Computed values

Within r2SCAN, Hf2Rh2Au (P4/mbm) is found to have a CIE 1976 lightness of 74, an a* coordinate in CIELAB color space of 0.00, a CIELAB b* of 2 and a CIELAB chroma C* of 2.

tetragonal ZnAgYLa (#99) was studied in r2SCAN (remark: metallic, and in good metals electrons carry most of the heat), where its B/G equals 2.29, its compressional wave velocity equals 3.77 km/s, its transverse wave speed cT equals 1.98 km/s, its average sound velocity equals 2.21 km/s, its Debye characteristic temperature equals 225 K and its minimum lattice thermal conductivity equals 0.50 W/mK.

Within r2SCAN, trigonal Zn3Pt2MgSi2 (#156) is found to have a formation energy per atom of -0.45 eV atom⁻¹.

tetragonal CuZrSc2 (#123) was studied in r2SCAN, where its formation energy per atom equals -0.10 eV atom⁻¹.

monoclinic CeKGeSe4 (#4) was studied in r²SCAN+rVV10, where its second-order elastic constant C44 equals 10.0 GPa, its second-order elastic constant C55 equals 13.1 GPa, its second-order elastic constant C66 equals 13.5 GPa, its second-order elastic constant C15 equals -7.8 GPa, its second-order elastic constant C25 equals 0.8 GPa and its second-order elastic constant C35 equals 2.3 GPa.

cubic AgRb2AsCl6 (#225) was studied in r²SCAN+rVV10, where its formation energy per atom equals -1.45 eV atom⁻¹.

Within r²SCAN+rVV10 shifted to the HSE06 gap, C14H8CuN4S2 (C2/c) is found to have a direct absorption onset at α = 1 μm⁻¹ of 3.01 eV, a computed onset energy in excess of the band gap Eg of 0.05 eV, a direct absorption onset at α = 10 μm⁻¹ of 4.95 eV, an α_dir(589 nm) of 0.00 per μm and a maximum theoretical PV efficiency for a 0.5-micrometer-thick absorber (direct absorption only) of 2.7 %.

orthorhombic Zn5PtY6 (#65) was studied in r2SCAN, where its rigidity modulus equals 37.9 GPa, its Young's modulus equals 96.9 GPa, its transverse contraction ratio equals 0.28, its mass density equals 6.56 g/cc, its K equals 72.6 GPa and its A^U equals 0.30.

orthorhombic GaRuPuH2 (#63) was studied in r2SCAN, where its N_6d(EF) of Pu in states/(eV·Pu atom) equals 0.29, its N_5f(EF) of Pu in states/(eV·Pu atom) equals 1.28, its N_4d(EF) of Ru in states/(eV·Ru atom) equals 0.56, its N_4s(EF) of Ga in states/(eV·Ga atom) equals 0.029, its N_4p(EF) of Ga in states/(eV·Ga atom) equals 0.28 and its N_1s(EF) of H in states/(eV·H atom) equals 0.012.

Within r²SCAN+rVV10, monoclinic HfU2Rb2Te6 (#12) is found to have a 4p-projected electron count per Rb site in the occupied bands of 6.0, a barycentre of the filled part of the Rb 4p band referenced to the Fermi energy of -12.47 eV, a 6d-projected electron count per U site in the occupied bands of 2.1, a 5f-projected electron count per U site in the occupied bands of 3.1, a barycentre of the filled part of the U 5f band referenced to the Fermi energy of -0.61 eV and a 5d-projected electron count per Hf site in the occupied bands of 2.7.

SrCuP2O7 (P21/c) was studied in r²SCAN shifted to the HSE06 gap, where its refractive index (589 nm, nearly ⊥ bc plane) equals 1.63, its refractive index for 589 nm light polarised parallel to the b-axis equals 1.68 and its RI at 589 nm (8° from the c axis) equals 1.68.

Within r2SCAN, cubic ZnPd2Ti (#225) is found to have a mean atomic volume of 14.7 A^3/atom.

monoclinic Ag2P7 (#12) was studied in r2SCAN, where its electron effective mass equals 0.73 m_0.

tetragonal Ga6Mg (#125) was studied in r2SCAN, where its formation energy per atom equals -0.01 eV atom⁻¹.

Within r²SCAN+rVV10, monoclinic Ce2Tl3LiSe6 (#12) is found to have a 6s-projected electron count per Tl site in the occupied bands of 1.9, a DOS-weighted average of E − E_VBM over occupied Tl 6s states of -4.24 eV, a 6p-projected electron count per Tl site in the occupied bands of 1.0, a 5d-projected electron count per Ce site in the occupied bands of 2.2, a 4f-projected electron count per Ce site in the occupied bands of 1.0 and a DOS-weighted average of E − E_VBM over occupied Ce 4f states of -0.96 eV.

Within r²SCAN+rVV10, orthorhombic RbCsHI3 (#63) is found to have a mean Bader effective charge QB of Cs of 0.83 e, a mean Bader effective charge QB of Rb of 0.83 e, a mean Bader effective charge QB of H of 0.09 e and a mean Bader effective charge QB of I of -0.58 e.